Calculated properties

5-layer MoS2 with AbA BcB CaC AbA BcB stacking, sites lettered from the bottom, anions in capitals by optB86b-vdW (remark: not checked against measurements; this method probably binds layers somewhat too strongly) → binding energy per interface between layers 25.23 meV Å⁻²